Simulation summary

Within rev-vdW-DF2//r2SCAN+rVV10, the reaction C4H7O2* → C3H7* + CO2 at a full inhibitor layer of butanoic acid (bound by nPrCOOH → C4H7O2* + ½ H2; 5.6 per nm²) on bare TiN(100) (1.78 nm² cell) (remark: r2SCAN+rVV10 missed its lab check on layers' densities and losses; a higher saddle may lie on the way) is found to have an energy barrier to reaction of 3.09 eV.
Within HSE06-D3(BJ)//r2SCAN+rVV10, the reaction OH* + OctSH → C8H17S* + H2O (OctSH = 1-octanethiol) on a-HfO₂ with an OH site density of 6.7 sites/nm² (cell footprint 2.39 nm²) (remark: r2SCAN+rVV10 missed its lab check on barriers; a lower path may exist; one patch of a glass that a learned potential made) is found to have an Ea from the adsorbed state of 0.60 eV and a ΔE‡ relative to the separated reactants of -1.16 eV.